Computed values

[HISS] H-decorated O vacancy near the interface of amorphous Al2O3 on amorphous In3GaZn2O8, 1.3 Å into the a-In3GaZn2O8 from interface 1 (remark: one site in one model; one charge is only metastable; the glass itself may hold the carrier; the passivant doesn't stay bonded at the defect; includes a wider rearrangement of the stack; the same calculation in HSE06 missed its lab check): +3/+2 CTL referenced to the VBM of amorphous In3GaZn2O8 = 3.91 eV
[HISS] an O vacancy with added N near the interface of amorphous HfO2 on amorphous In3GaZn2O8, 0.5 Å into the amorphous In3GaZn2O8 from interface 2 (remark: one site in one model; a metastable level in HSE06; the glass itself may hold the carrier; the same calculation in HSE06 missed its lab check): +1/0 CTL referenced to the VBM of amorphous In3GaZn2O8 = 2.87 eV